First-principles data

Co(0001) (clean surface), surface Co atom (bonded to 9 Co, and to Cl of the adsorbate; 0.1 Å above the adsorbate-free surface's top heavy atom; one of 7 alike) beside the adsorbed product of the step MoCl4* → MoCl3* + Cl* (earlier: MoCl5 dissociates at its bond to Cl), surface concentration Γ = 1.19 nm⁻² / r2SCAN ΔSCF on r2SCAN+rVV10 geometries (remark: its lab check passed, but had no case like this; the product may have lower forms; about the mean of a spin-split line) / cobalt 2p3/2 core-electron binding energy shift (ΔCEBE) from the same level in the substrate: -0.17 eV / Co 2p3/2 XPS shift due to initial-state effects, measured from the substrate's own peak: -0.18 eV / Co 2p3/2 final-state shift vs. the substrate line: 0.01 eV